Q: What does DD-PBE0 on HSE06 geometries give for the titanium–silicon complex (TiAl–SiAl) in wurtzite AlN (charge -1, spin 3/2, about C1 symmetry, nucleus: Ti with 4 N at 2.07 to 2.24 Å, part of the defect and with the most spin) (remark: transition-metal guests' couplings missed their lab check; the orbital term is left out, and may be large)?
A: The axial ⁴⁷Ti hyperfine coupling b (A∥ = a + 2b) is -1.82 MHz.

Task: estimate the PBEsol on HSE06 geometries result for Ti on Hf's site next to Y on Hf's site in HfO2 (Pca21) (charge 0, spin 1/2, about C1 symmetry, nucleus: Ti with 7 O at 1.88 to 2.29 Å, part of the defect, 2.15 Å from the atom with the most spin) (remark: transition-metal guests' couplings missed their lab check; a lower, rearranged state exists; the electron may be partly the host's own; the orbital term is left out, and may be large).
Answer: axial ⁴⁷Ti hyperfine coupling b (A∥ = a + 2b) 0.00 MHz

Q: What does r2SCAN on HSE06 geometries give for the hydrogen–aluminum complex ($\mathrm{H_{i}}$–$\mathrm{Al_{Ti}}$) in rutile TiO$_{2}$ (P4$_{2}$/mnm, #136) (charge -1, spin 1/2, about C1 symmetry, nucleus: Ti with 6 O at 1.97 to 2.04 Å, with the most spin) (remark: hardly checked against measurements for such a metal; the orbital term is left out, and may be large; in a test radical the isotropic part was over 25% off the all-electron value)?
A: The axial ⁴⁷Ti hyperfine coupling b (A∥ = a + 2b) is 8.40 MHz.

Task: estimate the DD-PBE0 on HSE06 geometries result for the titanium–fluorine complex (TiZr–FO) in m-ZrO$_{2}$ (charge -1, spin 1, on the O site with 3 Zr at a mean 2.09 Å, about C1 symmetry, nucleus: Ti with 6 O at 2.14 to 2.29 Å and 1 F at 2.20 Å, part of the defect and with the most spin) (remark: transition-metal guests' couplings missed their lab check; the orbital term is left out, and may be large).
Answer: axial ⁴⁷Ti hyperfine coupling b (A∥ = a + 2b) -2.54 MHz